{"formula": "hexagonal barium zirconium selenide", "sg": "P63/mmc", "case": "under 1 GPa pressure", "xc": "PBE", "volume [Å³ per atom]": 28.4}
{"formula": "MgZnO2", "sg": "P3m1", "xc": "r2SCAN", "volume [Å³ per atom]": 11.8}
{"formula": "Co3NiSi4", "sg": "R3", "xc": "GFN1-xTB (tight binding)", "volume [Å³ per atom]": 11.7}
{"formula": "Zn3V2O8", "sg": "Cmce", "xc": "SevenNet-0+D3(BJ) (machine-learned potential)", "volume [Å³ per atom]": 11.4}
{"formula": "GaInN2", "sg": "P3m1", "xc": "PET-OMAD-S (machine-learned potential)", "volume [Å³ per atom]": 13.4}
{"formula": "Al3GaO6", "sg": "R3", "xc": "LDA", "volume [Å³ per atom]": 8.6}
{"formula": "ZnCrMnO4", "sg": "C2/c", "xc": "PBE+U", "volume [Å³ per atom]": 11.0}
{"formula": "Co2Ge2Sm", "sg": "I4/mmm", "case": "(001)-plane biaxial strain: -2.4%", "xc": "PBEsol", "volume [Å³ per atom]": 15.5}
{"formula": "Co3Ge2RuSi2", "sg": "Cm", "case": "(001)-plane biaxial strain: -3%", "xc": "PBE", "volume [Å³ per atom]": 12.9}
{"formula": "Co2Ge2MnRu", "sg": "P-3m1", "xc": "PET-OMat-S (machine-learned potential)", "volume [Å³ per atom]": 12.7}
{"formula": "Si7Sn", "sg": "Cm", "xc": "PBEsol", "volume [Å³ per atom]": 21.5}
{"formula": "Zr2Te3", "sg": "R-3", "case": "+1.5% uniaxial strain along [0001]", "xc": "PBEsol", "volume [Å³ per atom]": 27.2}